- LaY3O6 [Cm, no. 8]: DFT (LDA) (remark: doubtful: it includes the strain energy of another functional's geometry) energy of mixing from La2O3 and Y2O3 in the P-3m1 structure 17.82 meV/atom
- La3YO6 [Cm, no. 8]: hybrid DFT (HSE06) energy of mixing from La2O3 and Y2O3 in the P-3m1 structure 20.06 meV/atom